Q: What does r²SCAN give for Ni8 Pt1 [I4/mmm]?
A: The magnetization M is 0.73 μ_B/atom.

Q: What does rev-vdW-DF2 give for Ba1 Bi3 [Pm-3m] (remark: doubtful)?
A: The ⟨vF⟩ is 7.058 10⁵ m/s.

Task: estimate the r2SCAN+D3(BJ)-ATM result for Pd3 S8 V2 [P-3m1].
Answer: average volume per atom 22.4 Å³/atom

Q: What does r²SCAN give for the (001) face of Ge1 Ir1 Ti1 [Pnma] (7.3-Å-thick slab)?
A: The D(E) averaged from about 0.2 eV below to about 0.2 eV above EF is 0.667 states/eV per atom.